Q: What does r²SCAN give for LuAlCO (R-3m)?
A: The magnetic moment is 0.0 μB/atom.

Task: estimate the PBE result for intermetallic SrCu (P6₃/mmc, #194).
Answer: magnetic moment 0.0 μB/atom

Q: What does r²SCAN+rVV10 give for Ag₃BO₃ (R32, #155)?
A: The magnetic moment is 0.0 μB/atom.

Task: estimate the r²SCAN+rVV10 result for dolomite-type BaTi(BO₃)₂.
Answer: magnetic moment 0.0 μB/atom

Q: What does vdW-DF-cx give for Tl₂SnO₃ (thallium tin oxide) (C2/m, #12)?
A: The magnetic moment is 0.0 μB/atom.

Task: estimate the PBE result for Hg3In3As4Se2 (P-4m2).
Answer: magnetic moment 0.0 μB/atom

Task: estimate the PBE result for CeRuB2 (Pnma).
Answer: magnetic moment 0.0 μB/atom

Q: What does r²SCAN+rVV10 give for AlB2-type ThAl₂?
A: The magnetic moment is 0.0 μB/atom.